Task: estimate the ωB97M-V/SMD//B3LYP-D4 result for the transition state in the aqueous cleavage of the Si-H bond of SiH(SiH3)2-H (a cluster model of silicon) by H3PO4 (3 further explicit waters, etchant at 1 mol/L, direct path with no adduct; at this point: Si-O forms, Si-H breaks and 2 H transfers).
Answer: WBI of the Si–H bond to the leaving group 0.42, IAO atomic charge at the Si centre 0.47 e, IAO-derived partial atomic charge on the H being displaced -0.28 e and Wiberg bond index (WBI) for the incipient Si–O bond 0.41

Task: estimate the ωB97M-V/SMD//B3LYP-D4 result for the first intermediate in the aqueous oxidation of the Si-H bond of Si(GeH3)2(OH)-H (a cluster model of SiGe) by peracetic acid (3 further explicit waters, etchant at 1 mol/L, multistep oxidation; at this point: adduct).
Answer: WBI of the Si–H bond to the leaving group 0.89, IAO atomic charge at the Si centre 0.81 e and IAO-derived partial atomic charge on the H being displaced -0.18 e

Q: What does ωB97M-V/SMD//B3LYP-D4 give for the second transition state in the aqueous cleavage of the Si-H bond of Si(OSiH3)3-H (a cluster model of silicon's native oxide) by HF2⁻ with NH4⁺ (3 further explicit waters, etchant at 1 mol/L, its parts already together, associative path; at this point: Si-F forms, Si-H breaks and H transfer)?
A: The WBI of the Si–H bond to the leaving group is 0.29, the IAO atomic charge at the Si centre is 1.85 e and the IAO-derived partial atomic charge on the H being displaced is -0.31 e.

Q: What does ωB97M-V/SMD//B3LYP-D4 give for the second transition state in the aqueous cleavage of the Si-H bond of Si(OSiH3)(SiH3)(OH)-H (a cluster model of silicon with oxygen) by OH⁻ (3 further explicit waters, etchant at 1 mol/L, associative path; at this point: Si-H breaks)?
A: The WBI of the Si–H bond to the leaving group is 0.23, the IAO atomic charge at the Si centre is 1.44 e and the IAO-derived partial atomic charge on the H being displaced is -0.44 e.

Task: estimate the ωB97M-V/SMD//B3LYP-D4 result for the second transition state in the aqueous cleavage of the Si-H bond of Si(OSiH3)(SiH3)2-H (a cluster model of silicon's native oxide) by water (3 further explicit waters, in pure water, associative path; at this point: Si-H breaks and H transfer).
Answer: WBI of the Si–H bond to the leaving group 0.39, IAO atomic charge at the Si centre 0.94 e and IAO-derived partial atomic charge on the H being displaced -0.32 e

Q: What does ωB97M-V/SMD//B3LYP-D4 give for the second intermediate in the aqueous cleavage of the Si-H bond of Si(GeH3)2F-H (a cluster model of SiGe) by HF2⁻ (3 further explicit waters, etchant at 1 mol/L, associative path; at this point: adduct)?
A: The WBI of the Si–H bond to the leaving group is 0.78, the IAO atomic charge at the Si centre is 1.14 e and the IAO-derived partial atomic charge on the H being displaced is -0.28 e.

Task: estimate the ωB97M-V/SMD//B3LYP-D4 result for the intermediate in the aqueous cleavage of the Si-H bond of Si(OSiH3)3-H (a cluster model of silicon's native oxide) by HF with HCl (3 further explicit waters, etchant at 1 mol/L, its parts already together, associative path; at this point: adduct).
Answer: WBI of the Si–H bond to the leaving group 0.85, IAO atomic charge at the Si centre 1.67 e, IAO-derived partial atomic charge on the H being displaced -0.20 e and Wiberg bond order of the new Si–F bond 0.52

Task: estimate the ωB97M-V/SMD//B3LYP-D4 result for the first transition state in the aqueous oxidation of the Si-H bond of Si(NH2)3-H (a cluster model of hydrogen-rich nitride or polysilazane) by peracetic acid (3 further explicit waters, etchant at 1 mol/L, multistep oxidation; at this point: Si-O forms) (remark: the vibrations don't confirm a saddle).
Answer: WBI of the Si–H bond to the leaving group 0.82, IAO atomic charge at the Si centre 1.49 e, IAO-derived partial atomic charge on the H being displaced -0.21 e and Wiberg bond index (WBI) for the incipient Si–O bond 0.32

Task: estimate the ωB97M-V/SMD//B3LYP-D4 result for the second transition state in the aqueous cleavage of the Si-H bond of Si(OSiH3)3-H (a cluster model of silicon's native oxide) by NH2O⁻ (3 further explicit waters, etchant at 1 mol/L, associative path; at this point: Si-O forms and H transfer).
Answer: WBI of the Si–H bond to the leaving group 0.76, IAO atomic charge at the Si centre 1.55 e, IAO-derived partial atomic charge on the H being displaced -0.30 e and Wiberg bond index (WBI) for the incipient Si–O bond 0.40

Task: estimate the ωB97M-V/SMD//B3LYP-D4 result for the third intermediate in the aqueous oxidation of the Si-H bond of Si(OH)F2-H by peracetic acid (3 further explicit waters, etchant at 1 mol/L, multistep oxidation; at this point: adduct).
Answer: WBI of the Si–H bond to the leaving group 0.79, IAO atomic charge at the Si centre 1.67 e and IAO-derived partial atomic charge on the H being displaced -0.27 e